Calculated properties

Q: What does WC give for RuIr (P-6m2) (-1% biaxial strain in the (10-10) plane)?
A: The density of states within about 0.2 eV of the Fermi energy is 0.830 states/eV per atom and the mean magnitude of the group velocity on the Fermi surface is 5.760 10⁵ m/s.

Task: estimate the DFT-PBE result for Au3Sn (P-6m2).
Answer: density of states within about 0.2 eV of the Fermi energy 0.314 states/eV per atom and mean magnitude of the group velocity on the Fermi surface 11.41 10⁵ m/s